Simulation summary

Crystal  System  Theory  Nearest-neighbour Co–Ir spacing (minimum) [Å]  q_Bader(Co solute) [e]  Expansion normal to the boundary relative to the clean boundary [Å]
Co at the Σ3 (112)[1-10] symmetric tilt grain boundary in fcc Ir  substituting for Ir, 2.76 solute atoms per nm²  DFT-r2SCAN  2.65  0.63  -0.05